First-principles data

Within r2SCAN ΔSCF, an O atom (neighbours Ga at 1.82 Å (which has 4 O), Zn at 1.89 Å (3 O), In at 2.23 Å (6 O); 2.67 Å from the defect) at an O vacancy (charge 0; the missing O was bonded to 1 Ga and 2 Zn; nearest metals Zn at 1.5 Å, Ga at 1.7 Å, Zn at 1.9 Å, Zn at 3.2 Å and Zn at 3.5 Å) in amorphous InGaZnO4 generated with a cooling rate of 3 K/ps (remark: not checked against measurements; a learned potential made the glass) is found to have an O 1s XPS binding energy shift vs. the mean over O atoms in the defect-free film of -0.20 eV.